[RPBE] Li2ClI (R-3m): formation energy = -1.4 eV/atom
[PBE] cubic Ba2 Fe1 O6 Sn1 (No. 225): formation energy = -2.1 eV/atom
[LDA] Ca4Au2PbBi (R-3m) (remark: doubtful: it includes the strain energy of another functional's geometry): formation energy = -0.8 eV/atom
[r²SCAN] monoclinic ordered Sn0.25Ge0.25Si0.5O2 (No. 6): formation energy = -2.3 eV/atom
[SevenNet-l3i5 (machine-learned potential)] Fe3Co3Zn2C2 (P4mm): formation energy = -0.1 eV/atom
[PET-OMAD-S (machine-learned potential)] defect chalcopyrite cadmium gallium selenide (No. 82): formation energy = -0.6 eV/atom
[MACE-MPA-0 (machine-learned potential)] monoclinic Co1 Ir1 Ni6 Si8 (No. 6): formation energy = -0.5 eV/atom
[PBEsol] InAlPAs (Pmm2): formation energy = -0.3 eV/atom
[LDA] In2FBr (P4/mmm): formation energy = -1.1 eV/atom
[PBE] hexagonal Mn3 Ni3 P2 Sb1 (No. 174): formation energy = -0.3 eV/atom
[PET-OMat-S (machine-learned potential)] trigonal Cd5 Mg1 S6 (No. 156): formation energy = -0.8 eV/atom
[PBEsol] trigonal Mg6 S1 Se5 (No. 156): formation energy = -1.2 eV/atom
[PBEsol] orthorhombic Co1 Cu1 (No. 65): formation energy = 0.2 eV/atom
[LAK] cubic Ba2 O6 Sb1 V1 (No. 225) (remark: doubtful: it includes the strain energy of another functional's geometry): formation energy = -2.6 eV/atom
[PET-OMAD-S (machine-learned potential)] AgCuIn (I4mm): formation energy = 0.0 eV/atom
[PBE] orthorhombic O4 Pb1 Si1 (No. 31) (remark: doubtful: it includes the strain energy of another functional's geometry): formation energy = -1.4 eV/atom
[SevenNet-l3i5 (machine-learned potential)] orthorhombic Ge2 O8 Pb1 Si1 (No. 47): formation energy = -1.4 eV/atom
[r2SCAN+D3(BJ)] trigonal ordered GaTe0.5Se0.375S0.125 (No. 156): formation energy = -0.5 eV/atom
[optB88-vdW] MgCdZn2O4 (Pm): formation energy = -2.0 eV/atom
[LDA] trigonal As2 Ge2 Te5 (No. 156), P3m1-ordered, unlike-pair fraction 14% (remark: doubtful: it includes the strain energy of another functional's geometry): formation energy = 0.0 eV/atom
[MACE-MPA-0 (machine-learned potential)] tetragonal Co1 Mo4 Ni2 Pt1 (No. 123): formation energy = -0.1 eV/atom
[PBE+D3(BJ)] orthorhombic ordered TaW0.5Mo0.5Se4 (No. 25): formation energy = -0.7 eV/atom
[r2SCAN+D3(BJ)] monoclinic I2 P2 Si1 Ti1 (No. 6): formation energy = -0.4 eV/atom
[PET-OMat-S (machine-learned potential)] Y3Sc4AlN8 (Pm): formation energy = -1.7 eV/atom
[PBE] B2 ZnAu: formation energy = -0.2 eV/atom [experiment: formation enthalpy = -46.1 kJ/mol (298 K)]
[PBE] hexagonal C3 Ga1 Mn2 Ti2 (No. 194): formation energy = -0.5 eV/atom
[PBE] RbNaAu6S4 (Cm): formation energy = -0.3 eV/atom
[LDA] Sc3In2N5 (C2/m): formation energy = -1.4 eV/atom
[PBE] orthorhombic Ti3 Zn1 (No. 25): formation energy = 0.0 eV/atom
[PBE] rhombohedral Al3 Cr1 O6 (No. 146): formation energy = -2.7 eV/atom
[r²SCAN] YLuAl6O12 (P1): formation energy = -3.3 eV/atom
[PBE] monoclinic ordered Hf0.5Zr0.5O2 (No. 7): formation energy = -3.4 eV/atom